DFT results

With DD-PBE0, we obtain for H at an interstitial site in amorphous InGaZnO₄ formed by cooling at 3 K/ps (simulation cell of 168 atoms, sample ID 4, Fermi level at the conduction band bottom, energies vs. ½H₂) (remark: a learned potential made the glass; the activation energy is too high, to judge by measurements) a ΔEf(min) + ΔEm(long-range) for charge state +1 of 0.74 eV.